a (1 0 1)-oriented Cs3CoF5 surface (space group I4/mcm) was studied in DFT (r2SCAN), where its IP equals 4.0 eV.